Calculated properties

Calculations on K2ThSnS4 (P2/m, No. 10) with vdW-DF-cx (remark: doubtful: it includes the strain energy of another functional's geometry) yield an E_f of -1.5 eV/atom.
Calculations on TiOsIrIn (F-43m, No. 216) with mBEEF yield an E_f of -0.4 eV/atom.
Calculations on LiScCl4 (P2/m, No. 10) with PET-OMAD-S+D3(BJ) (machine-learned potential) yield an E_f of -2.1 eV/atom.
Calculations on ScCuSSe (P3m1) with DFT-LDA (remark: doubtful: it includes the strain energy of another functional's geometry) yield an E_f of -1.3 eV/atom.
With DFT-LDA, we obtain for ordered ZnSn0.5Si0.5As0.5P1.5 (P1, No. 1) (remark: doubtful: it includes the strain energy of another functional's geometry) an E_f of -0.2 eV/atom.
With SCAN+rVV10, we obtain for Hf2CN4 (P-3m1, No. 164) an E_f of -1.4 eV/atom.
Calculations on Ti3Pt3Ge2Si (P3m1, No. 156) with GGA-PBEsol yield an E_f of -0.9 eV/atom.
Calculations on Cs2AuPbF6 (Fm-3m, No. 225) with TM yield an E_f of -2.1 eV/atom.
Calculations on Zn4SeS3F4 (P1) with WC (remark: doubtful: it includes the strain energy of another functional's geometry) yield an E_f of -1.3 eV/atom.
With r2SCAN+rVV10, we obtain for NiZnTe (P4/nmm, No. 129) an E_f of -0.1 eV/atom.
Calculations on CoBiSe (Pmn21, No. 31) with RPA@r2SCAN yield an E_f of -0.2 eV/atom.
Calculations on CoRh2Pd (I-4m2, No. 119) with rMS-RPBEl (remark: doubtful: it includes the strain energy of another functional's geometry) yield an E_f of 0.1 eV/atom.
Calculations on KAgBr2 (P4/nmm, No. 129) with r²SCAN yield an E_f of -1.3 eV/atom.
Calculations on ordered NbAs0.5P0.5 (Imm2, No. 44) with LAK yield an E_f of -0.8 eV/atom.
With SCAN, we obtain for SrMn2Bi2 (P-3m1, No. 164) (remark: not the ground state; doubtful: it includes the strain energy of another functional's geometry) an E_f of -0.3 eV/atom.
Calculations on Sr4Zr3PbO12 (P-1, No. 2) with rSCAN (remark: doubtful: it includes the strain energy of another functional's geometry) yield an E_f of -3.2 eV/atom.
With RPA@r2SCAN, we obtain for CsInBiH (P3m1, No. 156) an E_f of -0.3 eV/atom.
Calculations on In2GaBSb4 (Pmm2) with HSE yield an E_f of 0.1 eV/atom.
With AM05, we obtain for BaP2 (I41/amd, No. 141) an E_f of -0.7 eV/atom.
Calculations on CaTi2Ir2 (I4/mmm, No. 139) with SevenNet-l3i5 (machine-learned potential) yield an E_f of -0.7 eV/atom.
Calculations on Sr2SnS3 (C2/c, No. 15) with optB86b-vdW (remark: doubtful: it includes the strain energy of another functional's geometry) yield an E_f of -1.8 eV/atom.
Calculations on LiBaSrCuO4 (Pmmm, No. 47) with RPA@r2SCAN yield an E_f of -2.1 eV/atom.
Calculations on ScPt2Si2 (C2/m, No. 12) with r²SCAN yield an E_f of -1.0 eV/atom.
Calculations on Pt5Cd (P4/mmm, No. 123) with GGA-PBEsol yield an E_f of -0.1 eV/atom.
Calculations on KNaYScTe4 (P2/m, No. 10) with SOGGA (remark: doubtful: it includes the strain energy of another functional's geometry) yield an E_f of -1.2 eV/atom.
Calculations on Ga2SSe2 (Imm2, No. 44) with r2SCAN+D3(BJ) (remark: doubtful: it includes the strain energy of another functional's geometry) yield an E_f of -0.8 eV/atom.
With vdW-DF-cx, we obtain for Li4BaSb2 (R-3m, No. 166) (remark: doubtful: it includes the strain energy of another functional's geometry) an E_f of -0.8 eV/atom.
With GGA-PBEsol, we obtain for ordered Sn0.4Ge0.6S0.2Se0.8 (R3m, No. 160) an E_f of -0.3 eV/atom.
With MACE-MPA-0 (machine-learned potential), we obtain for Zr4N (Cmmm) an E_f of -0.7 eV/atom.
Calculations on IrAgCu3 (Cm, No. 8) with r2SCAN+rVV10 (remark: doubtful: it includes the strain energy of another functional's geometry) yield an E_f of 0.1 eV/atom.
Calculations on Sc3InO6 (R-3) with r²SCAN yield an E_f of -3.3 eV/atom.
With HSE, we obtain for Mo3Ru4Al (Cmmm, No. 65) (remark: doubtful: it includes the strain energy of another functional's geometry) an E_f of -0.2 eV/atom.